Calculations on the (010) surface of AgInSTe [Cc] (13.0 Å film) with PET-OMat-S+D3(BJ) (machine-learned potential) yield a surface energy per unit area of 0.47 J/m2.
With PBEsol, we obtain for the (11-20) surface of Ir3Co [P-6m2] (5.4 Å film) a surface energy per unit area of 3.35 J/m2.